Calculated properties

MnP-type IrSi [Pnma, orthorhombic], geometry: r2SCAN; RPA; ΔEf: -0.64 eV/atom [lab value: formation enthalpy = -134 kJ/mol (298 K)]
NaSc(SeO3)2 [Pnma, orthorhombic]; optB86b-vdW; ΔEf: -1.84 eV/atom